DFT results

- trigonal Hf2Pt2S3Se5 (P3m1, trigonal), neutral O_{i}, 48-atom cell: r²SCAN+D3(BJ) largest displacement magnitude among host-lattice atoms 1.270 Å
- rhombohedral Te8VZr3 (R-3m, rhombohedral), Sb_{Te} (next to 1 V and 2 Zr), 1 in 16: MACE-MPA-0 (machine-learned potential) (remark: doubtful: it includes the strain energy of another functional's geometry) ΔE_sub 1.29 eV